{"formula": "Ta3AlC2 MAX phase", "case": "Mg atom occupying an Al lattice site, 12.5% Mg", "xc": "vdW-DF2", "electronic DOS in a window of about ±0.4 eV centered on the Fermi energy [states/eV per atom]": 0.248}
{"formula": "Sr2CaAu", "sg": "Cmcm", "case": "Y atom occupying a Ca lattice site, 1 in 6", "xc": "LAK", "electronic DOS in a window of about ±0.4 eV centered on the Fermi energy [states/eV per atom]": 0.958}
{"formula": "Ru6NiCu2Al5", "sg": "P4mm", "case": "Fe atom occupying a Ru lattice site (site 3 of 6), 16.7% Fe", "xc": "rev-vdW-DF2", "electronic DOS in a window of about ±0.4 eV centered on the Fermi energy [states/eV per atom]": 0.976, "near-EF spin polarization [%]": -9.37, "net spin magnetisation per cell [μ_B]": 1.409, "maximum local spin moment [μ_B]": 1.277}
{"formula": "MgTi4O8", "sg": "I-4m2", "case": "neutral Ti interstitial, 26-atom cell", "xc": "DFT-PBEsol", "remark": "doubtful: the average over energy may be far from the value at the Fermi level itself, and can even change the other way", "electronic DOS in a window of about ±0.4 eV centered on the Fermi energy [states/eV per atom]": 0.404}
{"formula": "Mg4Ag2Cu", "sg": "R-3m", "case": "neutral Ag vacancy, 28-atom cell", "xc": "r²SCAN+SOC", "electronic DOS in a window of about ±0.4 eV centered on the Fermi energy [states/eV per atom]": 0.317}
{"formula": "NbCoAl", "sg": "I4mm", "case": "Ti atom occupying a Nb lattice site, 1 in 9", "xc": "DFT-r2SCAN", "electronic DOS in a window of about ±0.4 eV centered on the Fermi energy [states/eV per atom]": 0.641, "near-EF spin polarization [%]": -11.85, "net spin magnetisation per cell [μ_B]": 11.4, "maximum local spin moment [μ_B]": 1.269}
{"formula": "MgCu4Sn-type MgLaNi4", "xc": "DFT (LDA)", "electronic DOS in a window of about ±0.4 eV centered on the Fermi energy [states/eV per atom]": 0.896}
{"formula": "LaPtSi2", "sg": "Cmcm", "xc": "rev-vdW-DF2", "electronic DOS in a window of about ±0.4 eV centered on the Fermi energy [states/eV per atom]": 0.373}